DFT results

We ran HSE on the (101) surface of Zr5AlPb2 (space group I4/mcm) (9.9 Å film) (remark: doubtful: it includes the strain energy of another functional's geometry) and found that its specific surface energy is 1.62 J m⁻².

We ran BLYP on the (010) face of SrAg₂GaSn (space group #44) (9.0 Å thick film) (remark: doubtful: it includes the strain energy of another functional's geometry) and found that its specific surface energy is 0.54 J m⁻².